Simulation summary

compound  symmetry  system  theory  result
AlB$_2$N$_3$  Fmm2  0.5 GPa  rev-vdW-DF2  distance from B to its farthest first-shell neighbor 1.515 Å; (V − V$_0$)/V$_0$ -1.750 %
B$_2$NP  Pmm2  1 GPa  rev-vdW-DF2  distance from B to its farthest first-shell neighbor 1.554 Å; (V − V$_0$)/V$_0$ -3.278 %
CrMnB8  C2/m  +1.5% biaxial strain in the (001) plane  DFT-PBEsol  distance from B to its farthest first-shell neighbor 2.223 Å; out-of-plane strain ε$_⊥$ for the (001) orientation -0.761 %
RuB4  Pnnm  +1.2% uniaxial strain along [100]  DFT-PBE  distance from B to its farthest first-shell neighbor 2.229 Å; avg. transverse strain ε$_T$ -0.414 %
CrWB$_2$  Amm2  (100) in-plane biaxial strain of +2.4%  DFT (LDA)  distance from B to its farthest first-shell neighbor 1.781 Å; out-of-plane strain ε$_⊥$ for the (100) orientation -1.544 %
TiB  Pnma  -  DFT-PBE  distance from B to its farthest first-shell neighbor 1.811 Å
AlBP$_2$  C2/m  +1% [010] uniaxial strain  rev-vdW-DF2  distance from B to its farthest first-shell neighbor 2.129 Å; avg. transverse strain ε$_T$ -0.151 %
V$_3$B$_4$  Immm  (001) in-plane biaxial strain of +1.6%  DFT-PBEsol  distance from B to its farthest first-shell neighbor 1.769 Å; out-of-plane strain ε$_⊥$ for the (001) orientation -0.572 %
ordered In$_{0.5}$Al$_{0.5}$BP$_2$  Amm2  +2% [001] uniaxial strain  DFT-PBEsol  distance from B to its farthest first-shell neighbor 2.087 Å; avg. transverse strain ε$_T$ -0.576 %
FeNiB  Ima2  4 GPa  DFT-PBEsol  distance from B to its farthest first-shell neighbor 2.138 Å; (V − V$_0$)/V$_0$ -1.495 %
monoclinic LiBO$_2$  -  4 GPa  DFT-PBEsol  distance from B to its farthest first-shell neighbor 1.408 Å; (V − V$_0$)/V$_0$ -9.788 %
ferruccite (NaBF$_4$)  Cmcm  -  DFT-PBEsol  distance from B to its farthest first-shell neighbor 1.408 Å
MnFe$_2$CoB$_2$  Cm  (001) in-plane biaxial strain of -1.6%  DFT-PBE  distance from B to its farthest first-shell neighbor 2.175 Å; out-of-plane strain ε$_⊥$ for the (001) orientation 1.159 %
AlB7N8  Imm2  -  PBE+D3(BJ)  distance from B to its farthest first-shell neighbor 1.512 Å
FeNiB$_2$  Pmn2$_1$  -  DFT-PBE  distance from B to its farthest first-shell neighbor 2.196 Å
orthorhombic Ni$_4$B$_3$  -  -  DFT-PBEsol  distance from B to its farthest first-shell neighbor 2.378 Å
FeCoB$_2$  P2$_1$/m  +1% [100] uniaxial strain  DFT-PBE  distance from B to its farthest first-shell neighbor 1.816 Å; avg. transverse strain ε$_T$ -0.330 %
FeCo$_2$NiB$_2$  Cm  (010) in-plane biaxial strain of +2%  DFT-PBEsol  distance from B to its farthest first-shell neighbor 2.165 Å; out-of-plane strain ε$_⊥$ for the (010) orientation -2.085 %
WGa$_2$B$_2$  Imm2  (100) in-plane biaxial strain of -0.8%  DFT-PBE  distance from B to its farthest first-shell neighbor 1.705 Å; out-of-plane strain ε$_⊥$ for the (100) orientation 0.524 %
Os$_2$B$_3$C  Pmn2$_1$  8 GPa  DFT-PBE  distance from B to its farthest first-shell neighbor 1.879 Å; (V − V$_0$)/V$_0$ -2.409 %
CoFeB  Ima2  -  DFT-PBEsol  distance from B to its farthest first-shell neighbor 2.139 Å
Fe$_3$NiB$_2$  Fmm2  -  DFT-PBEsol  distance from B to its farthest first-shell neighbor 2.145 Å
CaMgB$_8$  Pmn2$_1$  (001) in-plane biaxial strain of -0.5%  DFT-PBE  distance from B to its farthest first-shell neighbor 1.873 Å; out-of-plane strain ε$_⊥$ for the (001) orientation 0.251 %
CrB4  Immm  +3% biaxial strain in the (010) plane  DFT-PBEsol  distance from B to its farthest first-shell neighbor 1.855 Å; out-of-plane strain ε$_⊥$ for the (010) orientation -0.904 %
AlB$_3$N$_4$  Pmm2  1 GPa  PBE+D3(BJ)  distance from B to its farthest first-shell neighbor 1.577 Å; (V − V$_0$)/V$_0$ -3.106 %
Fe$_3$CoB$_4$  Pm  -1% [001] uniaxial strain  DFT-PBE  distance from B to its farthest first-shell neighbor 1.810 Å; avg. transverse strain ε$_T$ 0.326 %
MoCrB$_8$  C2/m  -1.6% [010] uniaxial strain  DFT-PBEsol  distance from B to its farthest first-shell neighbor 2.261 Å; avg. transverse strain ε$_T$ 0.248 %
Fe3NiB4  Pmn21  -  DFT-PBEsol  distance from B to its farthest first-shell neighbor 1.800 Å
BC$_2$As  Pmm2  (100) in-plane biaxial strain of -1%  DFT-PBEsol  distance from B to its farthest first-shell neighbor 1.668 Å; out-of-plane strain ε$_⊥$ for the (100) orientation 0.310 %
AlB$_5$N$_6$  Cm  (001) in-plane biaxial strain of +0.8%  DFT (LDA)  distance from B to its farthest first-shell neighbor 1.644 Å; out-of-plane strain ε$_⊥$ for the (001) orientation -0.252 %
InAlB2N4  Pm  +2% biaxial strain in the (010) plane  DFT-r2SCAN  distance from B to its farthest first-shell neighbor 1.542 Å; out-of-plane strain ε$_⊥$ for the (010) orientation -0.487 %